Crystal & Symmetry & System & Theory & Remark & ²⁹Si isotropic hyperfine coupling constant [MHz] & ²⁹Si dipolar hyperfine coupling T (A∥ = a_iso + 2T) [MHz] \\
\hline
diamond cubic Si & Fd-3m & interstitial Fe next to interstitial H, charge +2, spin 3/2, about Cs symmetry, nucleus: Si with 4 Si at 2.34 to 2.36 Å, 4.54 Å from the atom with the most spin & PBEsol on HSE06 geometries & the isotropic part lacks core polarization & -3.70 & -0.70 \\